According to optB88-vdW//rev-vdW-DF2, NH(ads) on CoAl(110), mixed Al–Co termination (periodic surface cell of 0.91 square nanometres) (remark: not checked against measurements; the surface itself rearranges) has an adlayer formation energy per adsorbate at 13.2/nm², with gaseous NH3 and H2 as reference states of -0.13 eV.
According to r2SCAN+rVV10//rev-vdW-DF2, Si-terminated TaSi2(10-12) with an adlayer of Ta atoms (periodic surface cell of 1.53 square nanometres) (remark: not checked against measurements; at best metastable in rev-vdW-DF2; lies above a mixture of thinner and denser layers in rev-vdW-DF2; may be far too high, as forms that rebuild the surface were set aside) has an adlayer formation energy per adsorbate at 7.9/nm², with bulk Ta as the reference state of 0.54 eV.
At the RPBE//rev-vdW-DF2 level, an adlayer of CoCp on Si-terminated CoSi2(111) (1.49 nm² cell) (remark: not checked against measurements) shows an adsorbate formation energy averaged over the layer, 4.7 nm⁻², with chemical potentials set by Co(s), CH4(g) and H2(g) of 7.20 eV.
According to r2SCAN+rVV10//rev-vdW-DF2, HCOO adsorbed on Mo(111) (periodic surface cell of 1.2 square nanometres) has an adlayer formation energy per adsorbate at 0.8 nm⁻², from H2O(g), CH4(g) and H2(g) of -0.23 eV, an adlayer formation energy per adsorbate at 2.5 nm⁻², from H2O(g), CH4(g) and H2(g) of -0.30 eV, an adlayer formation energy per adsorbate at 5.0 nm⁻², from H2O(g), CH4(g) and H2(g) of -0.30 eV, an adlayer formation energy per adsorbate at 5.8 nm⁻², from H2O(g), CH4(g) and H2(g) of -0.26 eV, an adlayer formation energy per adsorbate at 7.5 nm⁻², from H2O(g), CH4(g) and H2(g) of 0.09 eV and an adlayer formation energy per adsorbate at 8.3 nm⁻², from H2O(g), CH4(g) and H2(g) of 0.36 eV.
According to RPBE//rev-vdW-DF2, an adlayer of atomic N on Mo/N-terminated β-Mo2N(001) (periodic surface cell of 1.08 square nanometres) (remark: not checked against measurements) has a mean formation energy per adsorbate at 0.9 per nm², against N2(g) of -0.80 eV, a mean formation energy per adsorbate at 5.6 per nm², against N2(g) of -0.78 eV, a mean formation energy per adsorbate at 11.1 per nm², against N2(g) of -0.49 eV, a mean formation energy per adsorbate at 12.0 per nm², against N2(g) of -0.38 eV, a mean formation energy per adsorbate at 13.0 per nm², against N2(g) of -0.27 eV and a mean formation energy per adsorbate at 14.8 per nm², against N2(g) of -0.08 eV.
According to optB88-vdW//rev-vdW-DF2, the CN adlayer on the Si-terminated Mo5Si3(110) surface (periodic surface cell of 1.01 square nanometres) (remark: not checked against measurements; the surface itself rearranges) has an adlayer formation energy per adsorbate at 9.9 nm⁻², from CH4(g), NH3(g) and H2(g) of 2.66 eV and an adlayer formation energy per adsorbate at 10.9 nm⁻², from CH4(g), NH3(g) and H2(g) of 2.77 eV.
According to r2SCAN+rVV10//rev-vdW-DF2, the CH3CH(CH2)CH3 adlayer on the Al-terminated Al3Ta(110) surface (periodic surface cell of 1.4 square nanometres) (remark: not checked against measurements) has an adlayer formation energy per adsorbate at 0.7/nm², with gaseous CH4 and H2 as reference states of 2.48 eV, an adlayer formation energy per adsorbate at 1.4/nm², with gaseous CH4 and H2 as reference states of 2.41 eV, an adlayer formation energy per adsorbate at 2.2/nm², with gaseous CH4 and H2 as reference states of 2.45 eV, an adlayer formation energy per adsorbate at 2.9/nm², with gaseous CH4 and H2 as reference states of 2.44 eV, an adlayer formation energy per adsorbate at 3.6/nm², with gaseous CH4 and H2 as reference states of 2.46 eV and an adlayer formation energy per adsorbate at 4.3/nm², with gaseous CH4 and H2 as reference states of 2.52 eV.
According to r2SCAN+rVV10//rev-vdW-DF2, ruthenium (10-11) substrate carrying an adsorbed layer of atomic silicon (periodic surface cell of 0.93 square nanometres) has an adlayer formation energy per adsorbate at 1.1/nm², with gaseous SiH4 and H2 as reference states of -2.22 eV, an adlayer formation energy per adsorbate at 4.3/nm², with gaseous SiH4 and H2 as reference states of -2.04 eV, an adlayer formation energy per adsorbate at 7.6/nm², with gaseous SiH4 and H2 as reference states of -1.73 eV, an adlayer formation energy per adsorbate at 9.7/nm², with gaseous SiH4 and H2 as reference states of -1.52 eV, an adlayer formation energy per adsorbate at 11.9/nm², with gaseous SiH4 and H2 as reference states of -1.39 eV and an adlayer formation energy per adsorbate at 15.1/nm², with gaseous SiH4 and H2 as reference states of -1.27 eV.
According to r2SCAN+rVV10//rev-vdW-DF2, the CH3O adlayer on the Si-terminated NiSi2(111) surface (periodic surface cell of 1.15 square nanometres) (remark: not checked against measurements; the surface itself rearranges; may be far too high, as forms that rebuild the surface were set aside) has an adlayer formation energy per adsorbate at 11.3 nm⁻², from CH4(g), H2O(g) and H2(g) of 0.54 eV.
At the r2SCAN+rVV10//rev-vdW-DF2 level, an adlayer of acac on Al/Ir-terminated IrAl(110) (1.02 nm² cell, acac: acetylacetonate) (remark: not checked against measurements) shows an adlayer formation energy per adsorbate at 1.0 nm⁻², from CH4(g), H2O(g) and H2(g) of 4.37 eV, an adlayer formation energy per adsorbate at 2.0 nm⁻², from CH4(g), H2O(g) and H2(g) of 4.42 eV and an adlayer formation energy per adsorbate at 4.9 nm⁻², from CH4(g), H2O(g) and H2(g) of 5.43 eV.
At the RPBE//rev-vdW-DF2 level, SiF adsorbed on Rh(211) (periodic surface cell of 1.07 square nanometres) (remark: the surface itself rearranges; at best metastable in rev-vdW-DF2; a forced packing, past saturation) shows an adlayer formation energy per adsorbate at 13.1 nm⁻², from HF(g), SiH4(g) and H2(g) of -2.00 eV.
At the r2SCAN+rVV10//rev-vdW-DF2 level, the CH3O adlayer on the Si-terminated (10-11) surface of hexagonal MoSi2 (periodic surface cell of 1.07 square nanometres) (remark: not checked against measurements; the surface itself rearranges; at best metastable in rev-vdW-DF2) shows an adlayer formation energy per adsorbate at 9.4 nm⁻², from CH4(g), H2O(g) and H2(g) of 0.16 eV.
At the optB88-vdW//rev-vdW-DF2 level, CH3C adlayer on the Si-terminated WSi2(112) surface (tetragonal phase) (periodic surface cell of 1.24 square nanometres) (remark: not checked against measurements; the surface itself rearranges) shows an adlayer formation energy per adsorbate at 5.6/nm², with gaseous CH4 and H2 as reference states of 1.60 eV, an adlayer formation energy per adsorbate at 6.4/nm², with gaseous CH4 and H2 as reference states of 1.65 eV, an adlayer formation energy per adsorbate at 8.0/nm², with gaseous CH4 and H2 as reference states of 1.80 eV and an adlayer formation energy per adsorbate at 8.8/nm², with gaseous CH4 and H2 as reference states of 1.98 eV.
At the RPBE//rev-vdW-DF2 level, an adlayer of CHC on Al/Rh-terminated RhAl(110) (1.01 nm² cell) (remark: not checked against measurements) shows an adlayer formation energy per adsorbate at 8.9/nm², with gaseous CH4 and H2 as reference states of 4.66 eV and an adlayer formation energy per adsorbate at 11.9/nm², with gaseous CH4 and H2 as reference states of 5.15 eV.
At the r2SCAN+rVV10//rev-vdW-DF2 level, adsorbed N(CH3)2 on Si-terminated PtSi(011), with lattice axes ordered b < a < c (periodic surface cell of 1.58 square nanometres) (remark: not checked against measurements; the surface itself rearranges) shows an adlayer formation energy per adsorbate at 5.7 nm⁻², from CH4(g), NH3(g) and H2(g) of 0.97 eV.
According to r2SCAN+rVV10//rev-vdW-DF2, CH3O(ads) on HfN(100), mixed Hf–N termination (periodic surface cell of 1.03 square nanometres) (remark: not checked against measurements; the surface itself rearranges; the program warned about an electronic state) has an adlayer formation energy per adsorbate at 11.7 nm⁻², from CH4(g), H2O(g) and H2(g) of -0.40 eV.
According to RPBE//rev-vdW-DF2, nickel (111) substrate carrying an adsorbed layer of atomic carbon (periodic surface cell of 0.85 square nanometres) (remark: not checked against measurements; the surface itself rearranges; at best metastable in rev-vdW-DF2; may be far too high, as forms that rebuild the surface were set aside) has an adlayer formation energy per adsorbate at 11.8/nm², with gaseous CH4 and H2 as reference states of 2.13 eV.
At the rev-vdW-DF2 level, NH on Al-terminated theta-CuAl2(001) (periodic surface cell of 1.46 square nanometres) (remark: not checked against measurements; the surface itself rearranges) shows an adlayer formation energy per adsorbate at 10.9/nm², with gaseous NH3 and H2 as reference states of -1.17 eV, an adlayer formation energy per adsorbate at 11.6/nm², with gaseous NH3 and H2 as reference states of -1.09 eV and an adlayer formation energy per adsorbate at 13.0/nm², with gaseous NH3 and H2 as reference states of -0.90 eV.
At the RPBE//rev-vdW-DF2 level, adsorbed CN on Si-terminated IrSi(011), with lattice axes ordered b < a < c (periodic surface cell of 1.57 square nanometres) (remark: not checked against measurements; the surface itself rearranges; at best metastable in rev-vdW-DF2; may be far too high, as forms that rebuild the surface were set aside) shows an adlayer formation energy per adsorbate at 13.3 nm⁻², from CH4(g), NH3(g) and H2(g) of 3.93 eV.
At the optB88-vdW//rev-vdW-DF2 level, an adlayer of Cp on Ni/Si-terminated NiSi(010) (axes b < a < c) (periodic surface cell of 1.16 square nanometres) (remark: not checked against measurements; a forced packing, past saturation) shows an adlayer formation energy per adsorbate at 4.3/nm², with gaseous CH4 and H2 as reference states of 5.31 eV.
According to optB88-vdW//rev-vdW-DF2, the N(CH3)2 adlayer on the Al-terminated RuAl(100) surface (periodic surface cell of 1.07 square nanometres) (remark: not checked against measurements; a forced packing, past saturation; the program warned about an electronic state) has an adlayer formation energy per adsorbate at 7.4 nm⁻², from CH4(g), NH3(g) and H2(g) of 2.24 eV.
According to rev-vdW-DF2, the SiCl overlayer on C54 TiSi2(131) (mixed Si/Ti termination, a < b < c) (periodic surface cell of 1.11 square nanometres) (remark: not checked against measurements; at best metastable in rev-vdW-DF2) has an adlayer formation energy per adsorbate at 0.9 nm⁻², from SiH4(g), HCl(g) and H2(g) of -1.82 eV and an adlayer formation energy per adsorbate at 10.9 nm⁻², from SiH4(g), HCl(g) and H2(g) of -1.09 eV.
According to optB88-vdW//rev-vdW-DF2, cyclopentadienyl adsorbates on tungsten (110) (periodic surface cell of 1.14 square nanometres) (remark: not checked against measurements) has an adlayer formation energy per adsorbate at 0.9/nm², with gaseous CH4 and H2 as reference states of 3.70 eV, an adlayer formation energy per adsorbate at 1.8/nm², with gaseous CH4 and H2 as reference states of 3.72 eV and an adlayer formation energy per adsorbate at 3.5/nm², with gaseous CH4 and H2 as reference states of 3.70 eV.
According to r2SCAN+rVV10//rev-vdW-DF2, an atomic C overlayer on the mixed Sc/Si termination of ScSi(010) (axis convention c < a < b) (periodic surface cell of 1.16 square nanometres) (remark: not checked against measurements; the surface itself rearranges; may be far too high, as forms that rebuild the surface were set aside) has an adlayer formation energy per adsorbate at 10.3/nm², with gaseous CH4 and H2 as reference states of 2.19 eV.